Calculated properties

Rb2NaCaCl5 (Cmcm) | r2SCAN+rVV10 | Na–Cl nearest-neighbor distance 2.63 angstrom | Ca–Cl nearest-neighbor distance 2.72 angstrom | Rb–Cl nearest-neighbor distance 3.20 angstrom
Cu3ZnGe (P-1) | DFT-r2SCAN | ε2^inter(0.5 eV) 95 | ε2^inter(0.75 eV) 85 | ε2^inter(1 eV) 59 | ε2^inter(1.25 eV) 43 | ε2^inter(1.5 eV) 30 | ε2^inter(2 eV) 20
rhombohedral Mg2Pd3Si2 (R3m, no. 160) | DFT-r2SCAN | ε2^inter(3 eV) 4.8 | ε2^inter(5 eV) 8.1
tetragonal Cs2CuCl2F4 (I4/mmm, no. 139) | DFT-r2SCAN | magnetic moment 0.00 μB per atom